DFT results

Formula, System, Functional, Remark, Result
bare (110) face of tungsten, "(cyclopentadienyl)tris(dimethylamido)hafnium adsorbed on a full inhibitor layer of butanethiol (bound by BuSH → C4H9S* + ½ H2; 6.1 per nm²), less one molecule per cell,, supercell area of 1.48 nm²", r²SCAN+rVV10, the reference layer relaxed to a lower form, "closest approach of the molecule's C to any inhibitor H atom 2.63 Å; Δz of the precursor's Hf from the undisturbed layer's top heavy atom, positive above it 3.3 Å; net molecular charge in the adsorbed state (Bader partitioning) 0.01 e"
bare Cu(111), "dicobalt hexacarbonyl tert-butylacetylene adsorbed on a full inhibitor layer of aniline (bound by aniline → C6H6N* + ½ H2; 5.4 per nm²), less one molecule per cell,, 1.48 nm² cell", r²SCAN+rVV10, -, "closest approach of the molecule's C to any inhibitor H atom 2.68 Å; Δz of the precursor's Co from the undisturbed layer's top heavy atom, positive above it 3.8 Å; net molecular charge in the adsorbed state (Bader partitioning) -0.03 e"
bare TiN(100), "tris(methylcyclopentadienyl)yttrium adsorbed on a full inhibitor layer of aniline (bound by aniline → C6H6N* + ½ H2; 4.5 per nm²), 1.78 nm² cell", r²SCAN+rVV10, -, "closest approach of the molecule's C to any inhibitor H atom 2.52 Å; Δz of the precursor's Y from the undisturbed layer's top heavy atom, positive above it 4.6 Å; net molecular charge in the adsorbed state (Bader partitioning) -0.01 e"
"model native oxide of Mo: a-MoO3, 4.1 OH nm⁻²", "tricarbonyl(trimethylenemethane)ruthenium adsorbed on a full inhibitor layer of butylphosphonic acid (bound by BuPO3H2 + OH* → PC4H10O3* + H2O; 3.4 per nm²), less one molecule per cell,, supercell area of 1.46 nm²", r²SCAN+rVV10, a structure isn't fully relaxed; one patch of a glass that a learned potential made; the reference layer relaxed to a lower form, "closest approach of the molecule's C to any inhibitor H atom 2.63 Å; Δz of the precursor's Ru from the undisturbed layer's top heavy atom, positive above it -0.2 Å; net molecular charge in the adsorbed state (Bader partitioning) 0.01 e"
OH-terminated wurtzite ZnO(0001) with a bridging hydroxyl density of 5.6 nm⁻², "tricarbonyl(trimethylenemethane)ruthenium adsorbed on a full inhibitor layer of (dimethylamino)trimethylsilane (bound by SiMe3(NMe2) + H* → SiC3H9* + C2H7N; 2.8 per nm²), supercell area of 1.44 nm²", r²SCAN+rVV10, the polar slab has an unscreened field, "closest approach of the molecule's C to any inhibitor H atom 2.74 Å; Δz of the precursor's Ru from the undisturbed layer's top heavy atom, positive above it 3.9 Å; net molecular charge in the adsorbed state (Bader partitioning) -0.01 e"